{"formula": "a free-standing (11-20) film of 10 cation layers cut from wurtzite (P63mc) ZnO", "case": "with 1 × (O replaced by 2 Cl) on each face per 29 Å² cell", "xc": "r2SCAN+rVV10", "remark": "not checked against measurements", "cation interlayer relaxation Δd_1,2 vs. bulk (counted from the surface inward, top and bottom averaged) [%]": 10.1, "cation interlayer relaxation Δd_2,3 vs. bulk (counted from the surface inward, top and bottom averaged) [%]": -6.5, "cation interlayer relaxation Δd_3,4 vs. bulk (counted from the surface inward, top and bottom averaged) [%]": 3.9, "cation interlayer relaxation Δd_4,5 vs. bulk (counted from the surface inward, top and bottom averaged) [%]": -2.3, "cation interlayer relaxation Δd_5,6 vs. bulk (counted from the surface inward, top and bottom averaged) [%]": 2.0}
{"formula": "Pca2_1 Hf₀.₅Zr₀.₅O₂ (001) slab in vacuum (7 cation layers)", "case": "bulk polarization along c, layer-by-layer Hf/Zr ordering, no adsorbates, face labels follow the as-cut polarization", "xc": "r2SCAN+rVV10", "remark": "this method missed its lab check; the film left that phase as it relaxed, and what it became depends on the search", "expansion (+) or contraction (−) of the 1–2 cation layer spacing relative to bulk (numbering starts at the face the polarization points toward) [%]": 5.0, "expansion (+) or contraction (−) of the 2–3 cation layer spacing relative to bulk (numbering starts at the face the polarization points toward) [%]": 3.8, "expansion (+) or contraction (−) of the 3–4 cation layer spacing relative to bulk (numbering starts at the face the polarization points toward) [%]": 3.8, "expansion (+) or contraction (−) of the 4–5 cation layer spacing relative to bulk (numbering starts at the face the polarization points toward) [%]": 3.3, "expansion (+) or contraction (−) of the 5–6 cation layer spacing relative to bulk (numbering starts at the face the polarization points toward) [%]": 4.2}
{"formula": "a free-standing (110) film of 4 cation layers cut from α-PbO2-type (Pbcn) TiO2", "case": "indexed on a 4.5 × 5.5 × 4.9 Å cell, with 2 H2O taken up on each face per 35 Å² cell", "xc": "r2SCAN+rVV10", "remark": "not checked against measurements", "cation interlayer relaxation Δd_1,2 vs. bulk (counted from the surface inward, top and bottom averaged) [%]": 0.1, "cation interlayer relaxation Δd_2,3 vs. bulk (counted from the surface inward, top and bottom averaged) [%]": 0.1}
{"formula": "free-standing 6-cation-layer (011̄1) slab of hexagonal P-3m1 La₂O₃", "case": "1 substitutions of 2 N for 3 O on each face per 55 Å² cell, 2×1 supercell, hkl referred to 3.9 × 3.9 × 6.1 Å", "xc": "r2SCAN+rVV10", "remark": "not checked against measurements", "cation interlayer relaxation Δd_1,2 vs. bulk (counted from the surface inward, top and bottom averaged) [%]": -3.1, "cation interlayer relaxation Δd_2,3 vs. bulk (counted from the surface inward, top and bottom averaged) [%]": 2.0, "cation interlayer relaxation Δd_3,4 vs. bulk (counted from the surface inward, top and bottom averaged) [%]": -0.5}
{"formula": "a free-standing (111) film of 6 cation layers cut from polar orthorhombic (Pca21) ZrO2", "case": "polar axis c, with 1 × (OH⁻ added on the positive face and H⁺ added on the negative face) per 46 Å² cell", "xc": "r2SCAN+rVV10", "remark": "not checked against measurements", "expansion (+) or contraction (−) of the 1–2 cation layer spacing relative to bulk (numbering starts at the face the polarization points toward) [%]": 0.3, "expansion (+) or contraction (−) of the 2–3 cation layer spacing relative to bulk (numbering starts at the face the polarization points toward) [%]": -0.3, "expansion (+) or contraction (−) of the 3–4 cation layer spacing relative to bulk (numbering starts at the face the polarization points toward) [%]": -0.1, "expansion (+) or contraction (−) of the 4–5 cation layer spacing relative to bulk (numbering starts at the face the polarization points toward) [%]": 0.1, "expansion (+) or contraction (−) of the 5–6 cation layer spacing relative to bulk (numbering starts at the face the polarization points toward) [%]": -0.4}
{"formula": "free-standing 6-cation-layer film of BCT-AlN (P42/mnm) with (100) faces", "case": "2 HF adsorbed per side per 33 Å², (2×1) surface unit cell, indices of the 5.3 × 5.3 × 3.1 Å bulk cell", "xc": "r2SCAN+rVV10", "remark": "not checked against measurements", "cation interlayer relaxation Δd_1,2 vs. bulk (counted from the surface inward, top and bottom averaged) [%]": 1.7, "cation interlayer relaxation Δd_2,3 vs. bulk (counted from the surface inward, top and bottom averaged) [%]": 0.5, "cation interlayer relaxation Δd_3,4 vs. bulk (counted from the surface inward, top and bottom averaged) [%]": 0.3}
{"formula": "free-standing fluorite (Fm-3m) CeO₂(111) slab with 5 cation layers", "case": "5 HF adsorbed on each surface per 51 Å² cell", "xc": "r2SCAN+rVV10", "remark": "not checked against measurements", "cation interlayer relaxation Δd_1,2 vs. bulk (counted from the surface inward, top and bottom averaged) [%]": -0.1, "cation interlayer relaxation Δd_2,3 vs. bulk (counted from the surface inward, top and bottom averaged) [%]": 0.0}
{"formula": "wurtzite GaN (0001) slab model (space group P63mc, 6 cation layers, no substrate)", "case": "(2×2) surface cell, 1 N³⁻ per 35 Å² transferred from the negative to the positive polar face", "xc": "r2SCAN+rVV10", "remark": "not checked against measurements", "expansion (+) or contraction (−) of the 1–2 cation layer spacing relative to bulk (numbering starts at the face the polarization points toward) [%]": 0.6, "expansion (+) or contraction (−) of the 2–3 cation layer spacing relative to bulk (numbering starts at the face the polarization points toward) [%]": 0.0, "expansion (+) or contraction (−) of the 3–4 cation layer spacing relative to bulk (numbering starts at the face the polarization points toward) [%]": -0.1, "expansion (+) or contraction (−) of the 4–5 cation layer spacing relative to bulk (numbering starts at the face the polarization points toward) [%]": -0.1, "expansion (+) or contraction (−) of the 5–6 cation layer spacing relative to bulk (numbering starts at the face the polarization points toward) [%]": -0.1}